[r²SCAN] Pt4Ge in P4/nbm: magnetization M = 0.0 μB per atom
[r²SCAN+rVV10] Bi2Cd2Mn3In4Te8 in Pmm2: magnetization M = 0.3 μB per atom